r2SCAN+rVV10 gives the reaction Ge2H6(g) → GeH3* + GeH3* (dissociative adsorption; the two halves go to facing atoms of two dimer rows) at whichever two nearby dimer atoms give the lowest path (bare Si and bare Si) on clean Si(001)-2×1, strained by +1.5% in its plane (2.44 nm² cell) a Ge-Si distance at the transition state (a bond that the reaction forms, shorter of two) of 2.72 Å, a Ge-Si distance at the transition state (a bond that the reaction forms, longer of two) of 3.05 Å, a Ge-Ge distance at the transition state (a bond that the reaction breaks) of 2.65 Å and a lower bound on the transition state's imaginary frequency of 157 cm-1.